| crystal | symmetry | case | functional | result | measured |
|---|---|---|---|---|---|
| Cu2TaO4 | Cc | - | DFT-r2SCAN | volumetric mass density 7.35 g/cm³; decomposition energy (negative if stable) 72 meV/atom; cohesion energy 5.68 eV/atom; DOS at E_F 0.15 per eV per atom | - |
| La₂SiOSe₄ | P2₁ | NSP calculation | r²SCAN+rVV10 | volumetric mass density 5.48 g/cm³; cohesion energy 5.46 eV/atom | - |
| Mg | Fm3̄m | NSP calculation | DFT-r2SCAN | volumetric mass density 1.78 g/cm³; cohesion energy 1.69 eV/atom; DOS at E_F 0.431 per eV per atom | Mg (P63/mmc): density = 1.741 g/cm³ (printed as specific gravity); Mg (hcp, P63/mmc): cohesive energy = 1.52 eV per atom |
| NaGaCr₂O₄ | R3m | - | r²SCAN+U | volumetric mass density 4.85 g/cm³; decomposition energy (negative if stable) 56 meV/atom; DOS at E_F 0.04 per eV per atom | - |